At the OFR2 level, Ti substituting for Zr in ZrS (P4/nmm) (1 in 16) (remark: doubtful: it includes the strain energy of another functional's geometry) shows an energy of substitution of 0.5 eV. At the PBEsol level, a substitutional In impurity at the Cd site in rhombohedral CdZn₃Te₄ (R3m, rhombohedral) (1 in 4) shows an energy of substitution of 1.0 eV. At the MACE-MPA-0+D3(BJ) (machine-learned potential) level, a substitutional S impurity at the O site in rhombohedral Ca₄PdO₆ (R-3c, rhombohedral) (1 in 24) shows an energy of substitution of 2.5 eV. According to LDA, a substitutional Cr impurity at the Mo site in orthorhombic MoNiP (Pnma, orthorhombic) (1 in 8) (remark: doubtful: it includes the strain energy of another functional's geometry) has an energy of substitution of 0.4 eV. According to r2SCAN, a substitutional Ni impurity at the Rh site in C15 PuRh₂ (1 in 16) (remark: doubtful: it includes the strain energy of another functional's geometry) has an energy of substitution of -1.5 eV. At the MACE-MPA-0 (machine-learned potential) level, Pd substituting for Al in AlB2 (P6/mmm) (1 in 24) shows an energy of substitution of 1.3 eV. According to optB88-vdW, Zn substituting for Mg (site 4 of 5) in Mg12In3Ga (P4/mmm) (1 in 48) (remark: doubtful: it includes the strain energy of another functional's geometry) has an energy of substitution of 0.1 eV. At the HSE06 level, a substitutional Sn impurity at the Ti site in tetragonal Ti₂C (I4₁/amd, tetragonal) (1 in 16) shows an energy of substitution of 2.8 eV. According to r2SCAN, a substitutional Cu impurity at the Au site (6-fold site) in orthorhombic Ba₂Pt₅Au₅ (Pmmm, orthorhombic) (1 in 10) has an energy of substitution of 0.2 eV. According to PBEsol, Y substituting for Yb in YbPdPb (P-62m) (1 in 9) has an energy of substitution of -0.3 eV. According to r2SCAN, a substitutional Pb impurity at the Mn site in monoclinic Na₃Mn₂SbO₆ (C2/m, monoclinic) (1 in 6) has an energy of substitution of 3.1 eV. According to HSE06, a substitutional Zn impurity at the In site (site 1 of 4) in orthorhombic RhIn₅ (Pmma, orthorhombic) (1 in 20) has an energy of substitution of 0.0 eV. According to MS-B86bl, a substitutional P impurity at the Se site (site 1 of 3) in orthorhombic Cu₃SbSe₄ (Pmn2₁, orthorhombic) (1 in 16) (remark: doubtful: it includes the strain energy of another functional's geometry) has an energy of substitution of 0.5 eV. According to PBEsol, Br substituting for Te in ScSbTe (I4/mmm) (1 in 10) (remark: doubtful) has an energy of substitution of -0.7 eV. According to r2SCAN, Au substituting for Mg in MgHg3S4 (P-43m) (1 in 4) has an energy of substitution of 4.2 eV. According to PET-OMat-S (machine-learned potential), a substitutional Ir impurity at the Si site in linzhiite (FeSi₂) (1 in 16) has an energy of substitution of 0.6 eV. At the HSE06 level, a substitutional As impurity at the Se site in rhombohedral Cu₃NbS₃Se (R3m, rhombohedral) (1 in 4) shows an energy of substitution of 2.3 eV. At the r²SCAN+rVV10 level, a substitutional Pd impurity at the Au site in hexagonal LaAuBi (P6₃/mmc, hexagonal) (1 in 12) shows an energy of substitution of -0.1 eV. At the r2SCAN level, a substitutional Se impurity at the In site in Bi2Te3-type In₂Te₃ (1 in 14) (remark: doubtful: it includes the strain energy of another functional's geometry) shows an energy of substitution of 1.3 eV. At the r²SCAN+SOC level, a substitutional Rh impurity at the Ir site in A15 Mo₃Ir (1 in 8) shows an energy of substitution of 0.5 eV. According to HSE06, a substitutional Ga impurity at the Cd site (site 3 of 6) in triclinic Cd₆ZnSTe₆ (P1, triclinic) (1 in 12) (remark: doubtful: it includes the strain energy of another functional's geometry) has an energy of substitution of 1.3 eV. At the WC level, a substitutional Ru impurity at the Cd site in chalcopyrite CdGeAs₂ (1 in 10) (remark: doubtful: it includes the strain energy of another functional's geometry) shows an energy of substitution of 1.4 eV. According to MACE-MPA-0+D3(BJ) (machine-learned potential), a substitutional Ag impurity at the Bi site (site 2 of 3) in nevskite (BiSe) (1 in 18) has an energy of substitution of 0.8 eV. At the HSE06 level, a substitutional B impurity at the In site (site 2 of 2) in trigonal In₂GaAl₃As₆ (P3m1, trigonal) (1 in 8) shows an energy of substitution of 1.5 eV. At the LDA level, a substitutional O impurity at the N site (next to 3 Mg and 3 Mo) in trigonal MgZnMo₂N₄ (P-3m1, trigonal) (1 in 16) (remark: doubtful: it includes the strain energy of another functional's geometry) shows an energy of substitution of -0.8 eV. According to PET-OMat-S (machine-learned potential), a substitutional Se impurity at the P site (5-fold site) in tetragonal La₂Ir₂Pt₂P₃ (I-4m2, tetragonal) (1 in 12) has an energy of substitution of 1.3 eV. At the r2SCAN level, a substitutional Pb impurity at the Nb site in trigonal NbB₂ (P-3m1, trigonal) (1 in 18) shows an energy of substitution of 8.4 eV. According to PBEsol, a substitutional Si impurity at the Al site (site 2 of 2) in rhombohedral In₃Al₂Sb₅ (R3m, rhombohedral) (1 in 8) has an energy of substitution of 1.3 eV. According to PBEsol, Cl substituting for C in Nb2CN (P63/mmc) (1 in 8) has an energy of substitution of 1.0 eV. According to LDA, a substitutional Br impurity at the Te site (site 3 of 3) in triclinic Sc₅GeTe₅ (P-1, triclinic) (1 in 15) (remark: doubtful: it includes the strain energy of another functional's geometry) has an energy of substitution of -0.6 eV. According to LDA, Sr substituting for K in KYRuH6 (F-43m) (1 in 8) (remark: doubtful: it includes the strain energy of another functional's geometry) has an energy of substitution of -1.3 eV. According to r²SCAN+D3(BJ)-ATM, a substitutional Sc impurity at the Zr site in orthorhombic Zr₂AuB₂ (Cmmm, orthorhombic) (1 in 12) has an energy of substitution of 0.2 eV.